Computed values

Formula, Symmetry, Case, Method, Result
ScSH, P-6m2, -, DFT-HSE06, energy of formation -1.56 eV/atom
SiTiZr(100) surface, No. 129, d_slab = 5.6 Å, DFT-PBEsol, density of states within about 0.2 eV of the Fermi level 1.429 states/eV per atom
V3Cr4W, Im-3m, -, DFT-r2SCAN, density of states within about 0.4 eV of the Fermi level 0.801 states/eV per atom; energy of mixing from V3W5 and V3Cr5 in the Im-3m structure 3.568 meV/atom
CrLa2O6(001) surface, No. 15, d_slab = 12.0 Å, HISS+SOC, ionization energy 6.42 eV